{"formula": "H-passivated diamond(001) (2×1)", "case": "neutral Al atom on C's site, 1.01 nm² cell", "xc": "r2SCAN+rVV10", "remark": "includes a rearrangement of the surface", "⟨d(Al–host)⟩ for the bonds of Al in the top atomic layer [Å]": 2.01}